We ran HSE06 on LuAl(BO3)2 in R-3 and found that its computed direct band gap is 7.91 eV and its computed band gap with SOC is 7.76 eV.
When Na2GaRhSe4 in P2/m is calculated with HSE06, the computed direct band gap is 1.77 eV, the computed band gap with SOC is 1.69 eV, the mass per unit volume is 5.04 g/cm³ and the formation energy ΔEcp relative to the most competing phases is 65 meV atom⁻¹.
When HfZr3TiTcSe12 in P1 is calculated with HSE06, the computed direct band gap is 0.89 eV.
We ran HSE06 on PbCe2ThGe4O16 in P1 and found that its computed direct band gap is 2.73 eV.